First-principles data

Within r²SCAN, CrPd₃Pt (space group Cm) is found to have a net magnetization of 0.67 Bohr magnetons per atom. The (11-20) surface of PdNi3 (space group R-3m) (5.1 Å film) was studied in GGA-PBEsol, where its net magnetization equals 0.63 Bohr magnetons per atom. Within AM05, Co₃GaAl₃ (space group R3̄m) is found to have a net magnetization of 0.10 Bohr magnetons per atom. A sheet of InSnCrF6 (space group P3) (2 layers) was studied in LDA+U, where its net magnetization equals 0.33 Bohr magnetons per atom. KOsOCl4 (space group C2/m) was studied in vdW-DF2 (remark: doubtful), where its net magnetization equals 0.00 Bohr magnetons per atom. The (1 1 0) surface of Co₂PdAl₃ (space group P4/mmm) (film thickness 7.9 Å) was studied in HSE12s (remark: doubtful: the cells may be in different spin or electronic states, so their differences needn't come from the stated change), where its net magnetization equals 0.57 Bohr magnetons per atom. Within GGA-PBEsol, the (0 0 1) surface of CaCrO₃ (space group Pnma) (film thickness 5.2 Å) (remark: not the ground state) is found to have a net magnetization of 0.40 Bohr magnetons per atom. Within HISS, the (1 0 0) surface of RuCoNi (space group C2/m) (film thickness 15.7 Å) is found to have a net magnetization of 1.60 Bohr magnetons per atom. HfZrVTeSe₅ (space group P1) was studied in HSE06+D3(BJ), where its net magnetization equals 0.14 Bohr magnetons per atom. Within r²SCAN, the (112̄0) surface of Fe₂CoNi (space group R3m) (film thickness 7.4 Å) is found to have a net magnetization of 2.12 Bohr magnetons per atom. Within HSE, the (1 0 0) surface of Ti₄NiGe₃ (space group I4/mcm) (film thickness 9.7 Å) is found to have a net magnetization of 0.33 Bohr magnetons per atom. Ti₂CrCN₂ (space group Immm) was studied in r2SCAN+rVV10, where its net magnetization equals 0.40 Bohr magnetons per atom. Within r²SCAN, the (100) surface of CaCo4As2 (space group P42/mnm) (14.4 Å film) is found to have a net magnetization of 0.99 Bohr magnetons per atom. Within rev-vdW-DF2, Co₃Cu₃Ni₂ (space group P2/m) is found to have a net magnetization of 0.71 Bohr magnetons per atom. Within HSE, PdPt₃Ni₆ (space group Pm) is found to have a net magnetization of 0.78 Bohr magnetons per atom. Within r²SCAN, V₂FeNi₃Zn₆ (space group I4mm) (remark: doubtful) is found to have a net magnetization of 0.24 Bohr magnetons per atom. MnNi₂ (space group I4₁/amd) was studied in HSE, where its net magnetization equals 1.69 Bohr magnetons per atom. Within GGA-PBEsol, the (1 0 0) surface of U₂Pd₂Sn (space group P4/mbm) (film thickness 11.2 Å) is found to have a net magnetization of 1.00 Bohr magnetons per atom. A slab model of the (001) surface of ZrNb₂Mo₂ (around 9 Å in thickness, indices relative to the ordered structure's axes, outermost Mo exchanged for Cr) was studied in HSE, where its net magnetization equals 0.60 Bohr magnetons per atom. The (1 0 0) surface of Co₂Pt₂Ni₃ (space group C2/m) (film thickness 4.0 Å) was studied in HSE (remark: doubtful: the cells may be in different spin or electronic states, so their differences needn't come from the stated change), where its net magnetization equals 1.15 Bohr magnetons per atom. Within r²SCAN, Na₂MoCl₅F (space group Cm) is found to have a net magnetization of 0.22 Bohr magnetons per atom. Within HSE, CuAuO₂ (space group P6₃/mmc) is found to have a net magnetization of 0.47 Bohr magnetons per atom. VH4O2I2 (space group C2/m) was studied in DD-r2SCANH, where its net magnetization equals 0.33 Bohr magnetons per atom. Within r2SCAN+rVV10, the (1 1 0) surface of MnCoPt₂Ni₂ (space group P2/m) (film thickness 13.7 Å) is found to have a net magnetization of 1.38 Bohr magnetons per atom.